Simulation summary

* PbCdSTe [R3m]: HSE06 calculated direct band gap 1.136 eV
* CsKTeSe [P3m1], +1.2% uniaxial strain along [11-20]: PBEsol0 calculated direct band gap 2.378 eV
* AsNO [Cc]: GLLB-SC calculated direct band gap 5.332 eV
* YOF [R-3m], on the lattice of BiOF: GW (G0W0@PBE) calculated direct band gap 6.313 eV
* C12Cl8N4S2 [C2/m], at 3 GPa: r2SCAN+rVV10 (remark: doubtful: the gap is so narrow that the bands may be crossed or inverted) calculated direct band gap 0.157 eV
* W2Mo2SSe7 [P3m1], +1.5% biaxial strain in the (0001) plane, other dimensions held: HSE06@PBE calculated direct band gap 1.024 eV
* HgZn4SSe4 [R3m]: MVS calculated direct band gap 1.576 eV
* Ba2Ca2Zn2AsPBi2 [Cm], at 3 GPa: TASK calculated direct band gap 1.147 eV